Simulation summary

According to r²SCAN+rVV10, Nb2Ni3P4 (#166) has a net moment of 0.00 μB/atom.